First-principles data

Q: What does rVV10 give for Al1 In2 Lu1 (P4/mmm)?
A: The formation energy is -0.26 eV per atom.

Q: What does r²SCAN give for Ba1 In4 O9 Sr2 (R32)?
A: The formation energy is -2.25 eV per atom.

Task: estimate the BEEF-vdW result for YMn2Pb2 (I4/mmm) (remark: not the ground state).
Answer: formation energy 0.18 eV per atom

Q: What does GGA-PBEsol give for Br1 H1 In1 (Immm)?
A: The formation energy is -0.44 eV per atom.